First-principles data

sillimanite (Al2SiO5) (-1.5% isotropic strain within the (100) plane) was studied in DFT (PBEsol), where its d_max from O to its first coordination shell equals 1.958 Å and its εzz (z normal to the (100) plane) equals 1.566 %. Mg2CdZn5O8 [Cm] (-0.5% biaxial strain in the (001) plane) was studied in DFT (r2SCAN), where its d_max from O to its first coordination shell equals 2.205 Å and its εzz (z normal to the (001) plane) equals 0.579 %. Sr2HfSnO6 [No. 12] (at p = 12 GPa) was studied in DFT (PBEsol), where its d_max from O to its first coordination shell equals 2.024 Å and its volumetric strain equals -6.213 %. Li4ZrS3O [No. 36] was studied in DFT (PBE), where its d_max from O to its first coordination shell equals 2.123 Å. Within DFT (r2SCAN), wolframite-type ScTaO4 [P2/c] (+3% uniaxial strain along [001]) is found to have a d_max from O to its first coordination shell of 2.163 Å and an average strain perpendicular to the loading direction of -0.882 %. La3Re2O10 [C2/m] (-0.75% biaxial strain in the (001) plane) was studied in DFT (PBE), where its d_max from O to its first coordination shell equals 2.057 Å and its εzz (z normal to the (001) plane) equals 1.020 %. WRuO4 [No. 65] (-2.25% isotropic strain within the (100) plane) was studied in DFT (PBEsol), where its d_max from O to its first coordination shell equals 2.008 Å and its εzz (z normal to the (100) plane) equals 0.833 %. Within DFT (PBE), GeHfO3 [Amm2] (at 3 GPa) is found to have a d_max from O to its first coordination shell of 2.061 Å and a volumetric strain of -2.284 %. magnesium metasilicate [No. 12] (+2.25% uniaxial deformation along [010]) was studied in DFT (PBE), where its d_max from O to its first coordination shell equals 1.731 Å and its average strain perpendicular to the loading direction equals -0.644 %. Within DFT (PBEsol), La2Ti2O7 [Cmc21] (-1.2% uniaxial strain along [010]) is found to have a d_max from O to its first coordination shell of 1.981 Å and an average strain perpendicular to the loading direction of 0.226 %. Within DFT (PBEsol), Sr3LaTaAl3O12 [Amm2] (+1.6% uniaxial strain along [100]) is found to have a d_max from O to its first coordination shell of 1.972 Å and an average strain perpendicular to the loading direction of -0.422 %. Within DFT (PBEsol), ordered Na0.25Li1.75O [No. 8] (+1% isotropic strain within the (010) plane) is found to have a d_max from O to its first coordination shell of 2.317 Å and an εzz (z normal to the (010) plane) of -0.539 %. Within DFT (PBEsol), ordered Sn0.25Ge0.25Si0.5O2 [No. 44] (-2% isotropic strain within the (010) plane) is found to have a d_max from O to its first coordination shell of 2.008 Å and an εzz (z normal to the (010) plane) of 0.692 %. artroeite (H2PbAlO2F3) (+2.4% isotropic strain within the (001) plane) was studied in DFT (PBE), where its d_max from O to its first coordination shell equals 0.981 Å and its εzz (z normal to the (001) plane) equals -1.397 %. Within DFT (PBE), TiSiO4 [Cmmm] (+1% biaxial strain in the (001) plane) is found to have a d_max from O to its first coordination shell of 2.047 Å and an εzz (z normal to the (001) plane) of -0.541 %. Within DFT (PBEsol), NaAuH2O2 [No. 6] is found to have a d_max from O to its first coordination shell of 0.989 Å.